Simulation summary

PBEsol gives a neutral vacancy on the Y sublattice (V_Y) (7-fold site) in Y2Sc4O9 in R3, rhombohedral (60-atom cell, from the pure elements) a formation enthalpy of 12.7 eV.
LDA predicts that rock-salt hafnium mononitride(001) (9.0 Å film) has an electron work function of 2.6 eV. When HfN (Fm-3m) is measured, the work function is 3.7 eV.
HSE03 gives w-boron nitride(11-20) in P63mc, hexagonal (3.8 Å film) a calculated energy band gap of 3.2 eV. In the lab, bulk BN (hexagonal (α-BN), P63/mmc) shows a band gap of 6.0 eV (approximate).
PBEsol predicts that a Cu-on-Ag substitution (Cu_Ag) in AlAg in R-3m, rhombohedral (1 in 16) has an electronic density of states near the Fermi level (within about 0.4 eV) of 0.334 states/eV per atom.
PBEsol gives a Ti-on-Nb substitution (Ti_Nb) in ferroelectric LN (1 in 8) a lattice parameter a of 5.124 Å, a unit cell dimension c of 13.79 Å, a mean dopant–neighbour distance over the 6 closest atoms of 1.973 Å and a lattice volume change on a per-atom basis of -0.506 %.
SCAN gives a (010) film of YScInN3 (about 7 Å thick (on the ordered crystal's own axes)) an electron affinity χ of 2.5 eV.
PBEsol gives Ga substituting for Zn in LuNiZnIn in F-43m (1 in 8) a lattice parameter a of 6.468 Å, a mean dopant–neighbour distance over the 8 closest atoms of 2.820 Å and a lattice volume change on a per-atom basis of 0.274 %.
MACE-MPA-0+D3(BJ) (machine-learned potential) predicts that the (010) surface of Ge2N2O in Cmc21 (8.7 Å film) has a surface energy of 1.7 J/m2.
HSE06 gives ordered Mg0.5Zn0.5Se(10-10) in P63mc, hexagonal (7.1 Å film) an electron affinity χ of 3.9 eV.
MACE-MPA-0 (machine-learned potential) gives α-PbO2-type stannic oxide(100) (7.1 Å film) a surface energy of 1.6 J/m2.
r2SCAN predicts that ZrHfGe2O8 in I-4, tetragonal has a volume of 10 Å³/atom.
r2SCAN predicts that the (001) surface of Ni2Cu3 in C2/m (11.8 Å film) has an electron work function of 4.5 eV.
r2SCAN gives Nb2AsP in Imm2 a lattice parameter a of 3.378 Å, a lattice parameter b of 3.419 Å and a unit cell dimension c of 11.62 Å.
LDA predicts that the (11-20) surface of Sn2AsI in R-3m (6.4 Å film) has a mean nearest-neighbor separation of 2.878 Å, a z_max − z_min of the slab's atomic positions of 4.228 Å and a separation of the closest pair of atoms of 2.734 Å.
PBE gives ordered Al0.75Ga0.25P(010) in Cm, monoclinic (9.6 Å film) a valence band maximum below the vacuum level of 5.7 eV.
r2SCAN predicts that a Bi-on-Te substitution (Bi_Te) (next to 4 Cd) in ZnCdMgTe3 in P3m1, trigonal (1 in 18) has a lattice parameter a of 4.484 Å, a unit cell dimension c of 22.46 Å, a mean dopant–neighbour distance over the 4 closest atoms of 2.834 Å and a lattice volume change on a per-atom basis of 0.222 %.